Computed values

Calculations on O1 Sn6 (P$\bar{3}$1c) with LDA yield a density of states within about 0.4 eV of the Fermi level of 0.482 states/eV per atom.
Calculations on B3 Ga1 N3 Sb1 (Pmm2) with PBE+D3(BJ) yield a density of 3.030 g/cm³, a mean distance to the nearest neighbour of 1.563 Å, a lattice constant a of 2.625 Å, a lattice constant b of 6.646 Å, a lattice constant c of 8.353 Å and a mean distance from the Ga site to its first shell of neighbours of 2.001 Å.
With PET-OMat-S (machine-learned potential), we obtain for cubic LaAlO3 (Pm-3m) (-1.5% biaxial strain in the (110) plane) an energy relative to the unstrained cell of 6.789 meV/atom and a mean in-plane stress, positive in tension of -6.738 GPa.
With PBEsol, we obtain for Mn1 Sb2 W1 (P$\bar{3}$m1) (under 6 GPa) a largest spin moment on one atom of 2.233 μB.
Calculations on K2La2Hf3O10 (I4/mmm) with PBE yield a formation energy of -3.19 eV per atom.
Calculations on In4 S3 Te3 (Cm) with PBE+D3(BJ) yield a formation energy of -0.41 eV per atom.
With r2SCAN, we obtain for Al3 As2 In1 P2 (R3m) a hole mass (harmonic mean over directions) of 0.307 m_e.
With rigid-ion Morse (force field), we obtain for O4 Si1 Sn1 (Cmmm) ((100)-plane biaxial strain: -1.6%) a volume of 9.9 Å³ per atom.